1. H_i near the interfaces of the Hf<sub>0.5</sub>Zr<sub>0.5</sub>O<sub>2</sub>/SiO<sub>2</sub>/Si(001) stack, 2.3 Å into the amorphous Hf0.5Zr0.5O2 from interface 2, the first interface of SiO2 with Hf0.5Zr0.5O2, bonded to 1 O at charge +1, bonded to 2 Hf at charge -1, Fermi level at the VBM of Si, against H2 molecules: HISS (remark: one site in one model; includes a wider rearrangement of the stack; the H stays a proton, with its electrons on the stack's own atoms; not checked against measurements) defect formation energy in charge state 0 0.62 eV